Calculations on Pt5Cu (P4/mmm) with HSE06 hybrid DFT yield a cell volume per atom of 15 Å³/atom.